formula  space group  theory  formation energy [eV per atom]  measured
CaF$_{2}$  Pnnm, #58  MS-PBEl  -3.8  CaF2 (Fm-3m): formation enthalpy = -1215 kJ/mol (298.15 K)
Zn3InAlSe3S3  P1  optB88-vdW  -0.9  -